crystal	symmetry	case	method	remark	result
WSnCu6Se8	F-43m	W-site vacancy	r²SCAN with HSE06 band edges	-	unpaired-electron count n_unp at a net charge of 0 0.00; unpaired-electron count n_unp at a net charge of -1 1
3C-SiC	F-43m	Sn on C's site	r²SCAN with HSE06 band edges	-	unpaired-electron count n_unp at a net charge of +1 1; unpaired-electron count n_unp at a net charge of 0 0.00
distorted antiperovskite Ca3AsN	-	C substituting for As	r²SCAN with HSE06 band edges	-	unpaired-electron count n_unp at a net charge of +1 2; unpaired-electron count n_unp at a net charge of 0 1; unpaired-electron count n_unp at a net charge of -1 0.00
wurtzite-stannite ZnCu2SiSe4	-	Si antisite on the Zn site	r²SCAN with HSE06 band edges	further charges may be stable	unpaired-electron count n_unp at a net charge of +2 0.00; unpaired-electron count n_unp at a net charge of +1 1; unpaired-electron count n_unp at a net charge of 0 0.00
beta-Zn2P2O7	C2/m	Al substituting for Zn	r²SCAN with HSE06 band edges	further charges may be stable	unpaired-electron count n_unp at a net charge of +1 0.00; unpaired-electron count n_unp at a net charge of 0 1
Ta3Ba2CsO10	P4/mmm	Ti substituting for Ta, 1d position, fractional coordinates 0.5, 0.5, 0.5	r²SCAN with HSE06 band edges	further charges may be stable	unpaired-electron count n_unp at a net charge of 0 1; unpaired-electron count n_unp at a net charge of -1 0.00
SnAu2K2S4	P-1	Au antisite on the K site, site multiplicity 2, Wyckoff letter i, coordinates 0.21, 0.19, 0.58	r²SCAN+rVV10 with HSE06 band edges	-	unpaired-electron count n_unp at a net charge of +1 1; unpaired-electron count n_unp at a net charge of 0 0.00; unpaired-electron count n_unp at a net charge of -2 0.00
AlGa7As8	F-43m	Al-site vacancy	r²SCAN with HSE06 band edges	-	unpaired-electron count n_unp at a net charge of +1 0.00; unpaired-electron count n_unp at a net charge of -1 0.00; unpaired-electron count n_unp at a net charge of -2 1; unpaired-electron count n_unp at a net charge of -3 0.00
GaInZnO4	R3m	Sr substituting for In	r²SCAN with HSE06 band edges	further charges may be stable	unpaired-electron count n_unp at a net charge of 0 1; unpaired-electron count n_unp at a net charge of -1 0.00
Zn3MgS4	I-42m	vanadium substituting for Mg	r²SCAN with HSE06 band edges	-	unpaired-electron count n_unp at a net charge of +2 1; unpaired-electron count n_unp at a net charge of +1 2; unpaired-electron count n_unp at a net charge of 0 3
K2AgSb3O9	Pn-3	Ag vacancy	r²SCAN with HSE06 band edges	further charges may be stable	unpaired-electron count n_unp at a net charge of 0 1; unpaired-electron count n_unp at a net charge of -1 0.00
Li2O2	P-62m	H interstitial	r²SCAN with HSE06 band edges	further charges may be stable	unpaired-electron count n_unp at a net charge of 0 1; unpaired-electron count n_unp at a net charge of -1 0.00